DFT results

crystal	space group	method	result
Rb2RuTe3O12	R-3m	r²SCAN	mean Bader charge (Rb) 0.91 e; mean Bader charge (Ru) 2.01 e; mean Bader charge (Te) 3.45 e; mean Bader charge (O) -1.18 e
BaMgAg	#189	r²SCAN	mean Bader charge (Ba) 1.10 e; mean Bader charge (Mg) 0.74 e; mean Bader charge (Ag) -1.83 e
Ag<sub>3</sub>(AsO<sub>4</sub>)<sub>2</sub>	#14	r²SCAN	mean Bader charge (Ag) 1.09 e; mean Bader charge (As) 2.77 e; mean Bader charge (O) -1.10 e
EuMo6Se8	R-3	r²SCAN	mean Bader charge (Eu) 1.59 e; mean Bader charge (Mo) 0.84 e; mean Bader charge (Se) -0.83 e